Within r2SCAN+U, triclinic ScCrV2O6 (P1) is found to have a Curie–Weiss temperature of -36 K.